DFT results

| formula | space group | system | functional | remark | result |
|---|---|---|---|---|---|
| polar orthorhombic hafnium dioxide | Pca2₁, orthorhombic | H at an interstitial site neighboring Mg on the Hf site (Hᵢ–Mg_Hf) | PBE0 | - | transition level (-/3-) above E_v 4.91 eV |
| magnesium bismuthate | P4₂/mnm, tetragonal | Mg vacancy defect (VMg) | r²SCAN with HSE06 band edges | further charges may be stable | double donor level (2+/+) above E_v 0.94 eV; double donor level (2+/+) below E_c 0.10 eV |
| Ge(SeO3)2 | Pa-3 | Cl on O's site | r²SCAN with HSE06 band edges | - | donor level (+/0) above E_v 2.86 eV; donor level (+/0) below E_c 2.23 eV; acceptor level (0/-) above E_v 4.08 eV; acceptor level (0/-) below E_c 1.01 eV |
| TlHgGaF6 | P312 | Tl on Hg's site | hybrid DFT (HSE06) | - | transition level (+/-) above E_v 1.92 eV; transition level (+/-) below E_c 1.97 eV |
| quartz (silicon(IV) oxide) | P3₂21, trigonal | Cu at an interstitial site neighboring Hf on the Si site (Cuᵢ–Hf_Si) | PBE0 | - | double donor level (2+/+) above E_v 1.81 eV |
| β-Si3N4 | P63/m | O on N's site next to interstitial H | PBE0 | the host may rearrange around O_N–H_i(0) | transition level (2+/0) above E_v 1.97 eV; transition level (0/2-) above E_v 5.70 eV |
| scheelite-type KTcO4 | I41/a | interstitial K | DD-RSH-CAM | further charges may be stable | donor level (+/0) above E_v 5.51 eV; donor level (+/0) below E_c 1.60 eV |
| polonium(IV) oxide | Fm-3m, cubic | Li at an interstitial site (Liᵢ) | hybrid DFT (HSE06) | - | donor level (+/0) above E_v 2.58 eV; donor level (+/0) below E_c 0.00 eV |
| SrTiSiO5 | C2/c | Nb on Ti's site | hybrid DFT (HSE06) | further charges may be stable | donor level (+/0) above E_v 3.79 eV; donor level (+/0) below E_c 0.73 eV |
| hafnium trisulphide | Cmcm, orthorhombic | F on the S site (FS), site 4c at 0 0.72 0.25 | r²SCAN+rVV10 with HSE06 band edges | - | transition level (+/-) above E_v 1.24 eV; transition level (+/-) below E_c 0.56 eV |
| IrPTe | Pbca, orthorhombic | Te vacancy defect (VTe) | hybrid DFT (HSE06) | - | double donor level (2+/+) above E_v 0.50 eV; double donor level (2+/+) below E_c 1.03 eV; donor level (+/0) above E_v 0.79 eV; donor level (+/0) below E_c 0.74 eV; acceptor level (0/-) above E_v 0.93 eV; acceptor level (0/-) below E_c 0.60 eV |
| α-aluminium oxide | R-3c, rhombohedral | H at an interstitial site neighboring Si on the Al site (Hᵢ–Si_Al) | PBE0 | - | transition level (2+/0) above E_v 5.42 eV; acceptor level (0/-) above E_v 6.84 eV |
| aluminium nitride | F-43m, cubic | P on the N site (PN) | hybrid DFT (HSE06) | further charges may be stable | transition level (4+/+) above E_v 0.18 eV; transition level (4+/+) below E_c 4.37 eV; donor level (+/0) above E_v 1.00 eV; donor level (+/0) below E_c 3.55 eV |
| BaSi₄O₉ | P321, trigonal | Si self-interstitial (Siᵢ) | r²SCAN with HSE06 band edges | - | transition level (4+/3+) above E_v 3.84 eV; transition level (4+/3+) below E_c 2.61 eV; triple donor level (3+/2+) above E_v 3.94 eV; triple donor level (3+/2+) below E_c 2.51 eV; transition level (2+/0) above E_v 4.36 eV; transition level (2+/0) below E_c 2.09 eV |
| gallium mononitride | - | P on the N site neighboring C on the Ga site (PN–CGa) | hybrid DFT (HSE06) | C_Ga–P_N(+5) may not be converged; C_Ga–P_N(+1) can rearrange into a lower defect; C_Ga–P_N can rearrange into a lower defect | transition level (5+/+) above E_v 0.38 eV; transition level (5+/+) below E_c 2.82 eV |
| GaInAg₂Te₄ | I-4, tetragonal | Ag vacancy defect (VAg), site 2a at 0 0 0 | hybrid DFT (HSE06) | - | acceptor level (0/-) above E_v 0.04 eV; acceptor level (0/-) below E_c 1.09 eV |